DFT results

When NH2 adsorbed on Ru(0001) precovered with 1.9 (EtCp) per nm² (1.59 nm² cell) is calculated with rev-vdW-DF2 (remark: this method missed its lab check on clean surfaces; the clean surface's cell may differ in width), the adsorption energy difference from the bare surface (positive if weaker) is 0.23 eV.

We ran rev-vdW-DF2 on incoming O atom adsorbed on Mo(110) with 2.9 (CH₃)₃CN per nm² already on the surface (slab area 1.75 × 10⁻¹⁴ cm² per cell) (remark: this method missed its lab check on clean surfaces; the clean surface's cell may differ in width) and found that its adsorption energy difference from the bare surface (positive if weaker) is -0.09 eV.